Computed values

- dried a-SiO2 with strained, exposed Si sites and 1.4 free OH/nm², reaction GeH4 → GeH3* + H* (opening one of the surface's Si-O bonds), 1.45 nm² cell, gas at 10 Pa: transition-state theory on ωB97M-V//r²SCAN+rVV10 (remark: r2SCAN+rVV10 missed its lab check on sticking probabilities; one patch of a glass that a learned potential made; the product can fall back, so it assumes a further step that takes 1 s; the slab has a lower form) base-10 logarithm of the per-site net rate in s⁻¹ at 150 °C, assuming no competing reactions -3.8, base-10 logarithm of the per-site net rate in s⁻¹ at 250 °C, assuming no competing reactions -3.0, base-10 logarithm of the per-site net rate in s⁻¹ at 350 °C, assuming no competing reactions -4.0, base-10 logarithm of the per-site net rate in s⁻¹ at 450 °C, assuming no competing reactions -5.1
- Cu2O(100) surface bearing 5.6 bridging OH groups per nm², representing the native oxide of copper, reaction RuCpEt(CO)2 → C9H9O2Ru* + H* (by C-H scission; RuCpEt(CO)2 = dicarbonyl(cyclopentadienyl)(ethyl)ruthenium), 1.43 nm² cell, gas at 10 Pa: transition-state theory on optB88-vdW//r²SCAN+rVV10 (remark: r2SCAN+rVV10 missed its lab check on sticking probabilities; a by-product's leaving isn't counted; the product can fall back, so it assumes a further step that takes 1 s; with estimated vibrations) base-10 logarithm of the per-site net rate in s⁻¹ at 150 °C, assuming no competing reactions -7.3, base-10 logarithm of the per-site net rate in s⁻¹ at 250 °C, assuming no competing reactions -7.1, base-10 logarithm of the per-site net rate in s⁻¹ at 350 °C, assuming no competing reactions -8.1, base-10 logarithm of the per-site net rate in s⁻¹ at 450 °C, assuming no competing reactions -8.9
- bare Mo(110), reaction SiH2(NEt2)2 → SiH(NEt2)2* + H* (SiH2(NEt2)2 = bis(diethylamino)silane), 1.12 nm² cell, gas at 10 Pa: transition-state theory on optB88-vdW//r²SCAN+rVV10 (remark: r2SCAN+rVV10 missed its lab check on sticking probabilities; an upper limit; crowded by its periodic images; no saddle was found) base-10 logarithm of the per-site net rate in s⁻¹ at 150 °C, assuming no competing reactions 4.3, base-10 logarithm of the per-site net rate in s⁻¹ at 250 °C, assuming no competing reactions 4.2, base-10 logarithm of the per-site net rate in s⁻¹ at 350 °C, assuming no competing reactions 4.2, base-10 logarithm of the per-site net rate in s⁻¹ at 450 °C, assuming no competing reactions 4.2
- clean Cu(111) surface, reaction [C6H6N]* + Hf(OtBu)4 → OtBu* + [C6H6N]Hf(OtBu)3 (Hf(OtBu)4 = tetrakis(tert-butoxo)hafnium) at a full inhibitor layer of aniline (bound by aniline → C6H6N* + ½ H2; 5.4 per nm²), less one molecule per cell,, 1.48 nm² cell, gas at 10 Pa: transition-state theory on optB88-vdW//r²SCAN+rVV10 (remark: not checked against measurements; a higher saddle may lie on the way; a surface atom is drawn up, over an unknown barrier; an inhibitor lifts off the surface, over an unknown barrier; an unconfirmed saddle; with estimated vibrations) base-10 logarithm of the per-site net rate in s⁻¹ at 150 °C, assuming no competing reactions -20.3, base-10 logarithm of the per-site net rate in s⁻¹ at 250 °C, assuming no competing reactions -17.3, base-10 logarithm of the per-site net rate in s⁻¹ at 350 °C, assuming no competing reactions -15.2